{"compound": "amorphous Al2O3 sandwiched between TiN(001) electrodes with 5.2 additional O atoms/nm²", "system": "Al atom (bonded to 1 H at 1.68 Å and 3 O at 1.74 to 1.80 Å; bonded to the added H; 2.8 Å into the amorphous Al2O3 from the electrode's outer plane) at H on O's site (1.8 Å into the amorphous Al2O3 from the electrode's outer plane) in a stack", "method": "PBEsol ΔSCF on r²SCAN geometries", "remark": "atoms' shifts narrowly missed their lab check; one small model of the interface; the stack has a lower, rebuilt form; the oxide's binding energies are probably too high", "Al 2p core-electron binding energy (CEBE) from the Fermi level, with one-line calibration to experiment [eV]": 74.31}
{"compound": "monoclinic HfO2(001) between Ti3AlC(001) electrodes", "system": "Al atom (bonded to 1 O at 1.87 Å and 8 Ti at 2.76 to 3.04 Å; in the electrode's outer plane) in a stack", "method": "PBEsol ΔSCF on r²SCAN geometries", "remark": "atoms' shifts narrowly missed their lab check; one small model of the interface; the stack's own moments are left out", "Al 2p core-electron binding energy (CEBE) from the Fermi level, with one-line calibration to experiment [eV]": 72.83}
{"compound": "amorphous Al2O3 between W(110) electrodes", "system": "Al atom (bonded to 5 O at 1.79 to 2.05 Å; 5.5 Å into the amorphous Al2O3 from the electrode's outer plane) in a stack", "method": "PBEsol ΔSCF on r²SCAN geometries", "remark": "atoms' shifts narrowly missed their lab check; one small model of the interface; the stack has a lower, rebuilt form; the oxide's binding energies are probably too high", "Al 2p core-electron binding energy (CEBE) from the Fermi level, with one-line calibration to experiment [eV]": 75.84}